Simulation summary

r²SCAN run on PdLi2 in I4/mcm finished: formation energy from the elements = -0.31 eV atom⁻¹
r²SCAN run on Cu4Li7Si4 in P-4m2 finished: formation energy from the elements = -0.23 eV atom⁻¹
r2SCAN+D3 run on 1T-Ta2CS2 finished: formation energy from the elements = -1.07 eV atom⁻¹
GGA-PBEsol run on HgSr2Ba2 in I4/mmm finished: formation energy from the elements = -0.24 eV atom⁻¹
r²SCAN run on MgNi6CuN2 in Fm-3m finished: formation energy from the elements = -0.10 eV atom⁻¹
rev-vdW-DF2 run on NaNH3I in Cc finished: formation energy from the elements = -0.63 eV atom⁻¹
r²SCAN run on PbGeP2Se6 in P21 finished: formation energy from the elements = -0.28 eV atom⁻¹
r²SCAN run on Cd4Pt in Im-3m finished: formation energy from the elements = -0.26 eV atom⁻¹